Simulation summary

Crystal; Space group; Case; Functional; Remark; Surface energy σ [J m-2]
tetragonal Ba2Sr2Zn; #139; (110) slab, 8.7 Å thick; r2SCAN meta-GGA; -; 0.39
tetragonal MgZn4Se5; #82; (100) slab, 4.5 Å thick; DFT-LDA; doubtful: it includes the strain energy of another functional's geometry; 0.68
tetragonal V4W3Mn; #123; (110) slab, 10.6 Å thick; SCAN+rVV10; doubtful: it includes the strain energy of another functional's geometry; 3.43
Au2Al; Pnma; (001) surface, 17.7 Å film; r²SCAN+SOC; doubtful: it includes the strain energy of another functional's geometry; 1.23
tetragonal Zr2NbIn; #123; (110) slab, 5.0 Å thick; r2SCAN meta-GGA; -; 1.64
BaSrZn2SiSn; P3m1; (11-20) surface, 8.9 Å film; MACE-MPA-0 (machine-learned potential); -; 0.67
BaCu2Ga5; Immm; (010) surface, 7.1 Å film; HSE06 hybrid DFT; doubtful: it includes the strain energy of another functional's geometry; 0.92
rhombohedral SrZn2In; #160; (11-20) slab, 8.8 Å thick; r2SCAN meta-GGA; -; 0.75